DFT (PBEsol) gives a neutral native Te interstitial (Te_i) in ReMoS3Te (space group P3m1) (pure-element reservoirs, 24-atom supercell) (remark: doubtful: it includes the strain energy of another functional's geometry) a defect formation enthalpy ΔH_f of 3.61 eV. DFT (PBE) gives SnGeSi2O8 (space group P1) an E_f of -2.08 eV/atom. PBE+D3(BJ) predicts that a 2D sheet of 1T-hafnium diselenide (space group P-3m1) (number of layers: 2) has a cleaving energy of 0.45 J/m^2. AM05 predicts that Sn replacing In (Sn_In) in InSc2N3 (space group P-3m1) (1/8 substitution) (remark: doubtful: it includes the strain energy of another functional's geometry) has an energy of substitution of 0.08 eV. PET-OMat-S (machine-learned potential) gives a neutral Ni monovacancy (V_Ni) in NiBaSe2 (space group R-3m) (pure-element reservoirs, 32-atom supercell) a defect formation enthalpy ΔH_f of 0.56 eV. DFT (PBEsol) gives Hf2TaC3 (space group P-3m1) a cell length a of 3.212 Å, a cell length c of 7.886 Å, a ρ of 13.53 g/cm³, a nearest-neighbor distance averaged over all atoms of 2.260 Å and a smallest interatomic separation of 2.239 Å. MACE-MPA-0 (machine-learned potential) predicts that Sb replacing Si (Sb_Si) (site 7 of 8) in ordered Si0.5Ge0.5 (space group P21) (1/16 substitution) has an energy of substitution of 0.48 eV. DFT (r2SCAN) predicts that SnGeSi6O16 (space group Fmmm) (remark: doubtful: it includes the strain energy of another functional's geometry) has a mixing energy relative to GeSi3O8 and SnSi3O8 in the Pmmm structure of -1.568 meV/atom. SevenNet-0 (machine-learned potential) gives a (110)-oriented surface of CoFeBeSi (space group F-43m) (d_slab = 5.6 Å) a surface energy γ of 2.08 J/m^2. DFT (LDA) predicts that a (100)-oriented surface of BiNa3O4 (space group I-42m) (d_slab = 5.2 Å) (remark: doubtful: it includes the strain energy of another functional's geometry) has a surface energy γ of 0.81 J/m^2. PET-MAD-S 1.6 (machine-learned potential) predicts that a (11-20)-oriented surface of BeGeAs2 (space group R3m) (d_slab = 3.8 Å) has a surface energy γ of 0.68 J/m^2. DFT (LDA) gives N replacing C (N_C) in Si3CGe2 (space group I-4m2) (1/5 substitution) a cell length a of 3.637 Å, a cell length c of 15.31 Å, a mean distance between the dopant and its 4 nearest neighbours of 2.109 Å and a relative variation of the volume per atom of 0.633 %.